First-principles data

r2SCAN+rVV10 gives an unsupported 10-cation-layer (101) slab cleaved from ferroelectric o-HfO2 (Pca21) (polar axis: c, adsorbates: none) (remark: not checked against measurements; includes the effect of the field from its faces' net charge; it may have no barrier to the lower form; only metastable) a surface excess stress per side of the slab, parallel to the 5.01 Å cell axis (negative if compressive) of -3.30 N/m, a half the slab's total excess 2D stress perpendicular to the 5.01 Å lattice vector (tensile positive) of 2.66 N/m and an absolute in-plane excess shear stress per surface parallel to the 5.01 Å cell edge of 0.11 N/m.